Simulation summary

PBEsol run on Al1 As1 [F-43m, No. 216], under negative hydrostatic pressure finished: hydrostatic tensile stress at a mean linear strain of 12% = 11.5 GPa, hydrostatic tensile stress at a mean linear strain of 14% = 11.8 GPa, hydrostatic tensile stress at a mean linear strain of 16% = 11.8 GPa, hydrostatic tensile stress at a mean linear strain of 18% = 11.6 GPa, hydrostatic tensile stress at a mean linear strain of 20% = 11.4 GPa